First-principles data

With BEEF-vdW on rescaled rev-vdW-DF2 geometries, we obtain for Mg in place of one Si atom 0.3 Å below the Si-terminated C49-TiSi2(021) surface (axes a < c < b) (remark: the same calculation in rev-vdW-DF2 missed its lab check on pure metals; the real surface would probably be partly covered by its own adatoms) a reaction energy ΔE for host + Mg(s) → Mg-substituted host + Si(s) of 0.16 eV and a ΔE$_{seg}$ (this site minus the equivalent site at 5.1 Å depth) of -1.00 eV.

With r2SCAN+rVV10 on rescaled rev-vdW-DF2 geometries, we obtain for Ru(10$\bar{1}$1) with one Ru atom 4.4 Å below the surface replaced by Ag (remark: the same calculation in rev-vdW-DF2 missed its lab check on pure metals) a reaction energy ΔE for host + Ag(s) → Ag-substituted host + Ru(s) of 1.85 eV.

With r2SCAN+rVV10 on rescaled rev-vdW-DF2 geometries, we obtain for Si-terminated hexagonal MoSi$_{2}$(10$\bar{1}$1) with one Mo atom 1.2 Å below the surface replaced by H (vacancy formation included, H at the side of the vacancy) (remark: the same calculation in rev-vdW-DF2 missed its lab check on pure metals; metastable, as the impurity lies lower away from the site) a substitution energy E$_{sub}$, H on Mo site, μ_H = ½ μ(H$_{2}$, gas), μ_Mo = μ(bulk Mo) of 2.38 eV and a ΔE$_{seg}$ (this site minus the equivalent site at 4.6 Å depth) of -1.34 eV.